formula	case	method	remark	⁷¹Ga C_Q [MHz]
a-InGaZnO₄ model prepared by cooling at 270 K/ps	Ga atom (bonded to 4 O; 3.36 Å from the defect) at interstitial H (charge +1; as a hydroxyl; nearest metals Ga at 2.3 Å, Ga at 2.5 Å, In at 3.2 Å, Ga at 3.4 Å and In at 3.5 Å)	HSE06 on r2SCAN geometries	such values missed their lab check; a learned potential made the glass; includes a lasting rearrangement of the glass	21.3